Simulation summary

When cubic AlCoTiV (F4̄3m) is calculated with r2SCAN shifted to the HSE06 gap, the RI (long-wavelength limit) is 4.91, the high-frequency dielectric constant is 24.1, the index of refraction at 589 nm is 6.81, the threshold energy for direct absorption of 1 per micrometer is 1.09 eV, the calculated absorption onset energy minus bandgap is 0.41 eV and the threshold energy for direct absorption of 10 per micrometer is 1.56 eV.
When hexagonal LaNi₆Y₂ (P6/mmm) is calculated with r2SCAN, the electric field gradient Vzz at Ni is -2.07 ×10²¹ V/m², the quadrupole asymmetry parameter for nickel is 0.88, the size of the Ni NMR quadrupolar coupling CQ is 8.10 MHz and the Ni NQR frequency ν_NQR (highest line) is 4.55 MHz.
We ran r2SCAN + SOC on orthorhombic CsHgLaS₃ (Cmcm) and found that its VB spin splitting is 0.00 meV, its valence-band spin-splitting coefficient α is 0.00 eV Å, its spin splitting of the conduction band is 0.00 meV and its conduction-band spin-splitting constant α is 0.00 eV Å.
We ran r2SCAN on orthorhombic Ge₅Ir₃Nd₂ (Ibam) and found that its unscreened Drude ħω_p is 2.53 eV, its lowest unscreened intraband plasma energy over electric-field directions is 2.43 eV, its first (lowest) plasmon energy is 17.13 eV, its αs (opaque sample) is 51 %, its daylight transmittance of a 10 nm film is 31 % and its width of the hyperbolic region is 0.00 eV.
We ran r2SCAN+rVV10 on CaLa2YTe4 (P2/m) and found that its average Ca Bader charge is 1.41 e, its average La Bader charge is 1.48 e, its average Y Bader charge is 1.70 e and its average Te Bader charge is -1.52 e.
When MoTe2 (C2/m) is calculated with r2SCAN+rVV10, the elastic modulus c46 is -9.0 GPa.
When triclinic AgAuF₈Pd₂ (P1̄) is calculated with r2SCAN+rVV10, the electron effective mass at 8° from [101̄] is 12 m_e and the electron effective mass at 30° from [101] is 16 m_e.
We ran r2SCAN+rVV10 on triclinic Ba₂GaLaSe₅ (P1̄) and found that its conduction-band effective mass is 0.63 m_e.